DFT results

formula; system; theory; remark; log₁₀ of the net reaction rate per surface site (s⁻¹) at 150 °C, side reactions ignored; log₁₀ of the net reaction rate per surface site (s⁻¹) at 250 °C, side reactions ignored; log₁₀ of the net reaction rate per surface site (s⁻¹) at 350 °C, side reactions ignored
non-crystalline SiO₂ with 4.1 surface OH groups per square nanometer; "reaction O-[C3H9Si]* + HfCp(OMe)3 → O-Hf(C5H5)(OMe)2* + [C3H9Si]OMe (HfCp(OMe)3 = (cyclopentadienyl)trimethoxohafnium) at a full inhibitor layer of (dimethylamino)trimethylsilane (bound by SiMe3(NMe2) + H* → SiC3H9* + C2H7N; 2.8 per nm²), surface cell area 1.45 nm², p = 10 Pa"; transition-state theory on r2SCAN+rVV10; "not checked against measurements; one patch of a glass that a learned potential made; the slab has a lower form; with estimated vibrations"; -17.4; -15.5; -14.1